fluorinated monoclinic HfO2(-111), with 18.3 F per nm², Zr atom (bonded to 3 N and 5 C, and to F of the surface) of intact adsorbed ZrCp(NMe2)3, coverage 0.76 per nm² by r2SCAN+rVV10 (remark: the surface is metastable, as it has a lower form; partly dissociated, with a bond stretched by over 18%; a bond of the surface opens) -> shortest Zr–N bond 2.02 angstrom, Zr-N bond length (max) 2.46 angstrom, shortest Zr–C bond 2.51 angstrom, Zr-C bond length (max) 2.54 angstrom, Zr–F bond length to the surface 2.63 angstrom, vertical offset Δz from the highest non-H atom of the pre-adsorption surface 2.6 angstrom